Simulation summary

crystal  symmetry  case  functional  volume per atom [Å³ per atom]
MgZn2S2Se  P3m1  +3% biaxial strain in the (0001) plane  vdW-DF-C09  22.9
PtCu3  C2/m  -2.25% biaxial strain in the (100) plane  PBEsol  12.1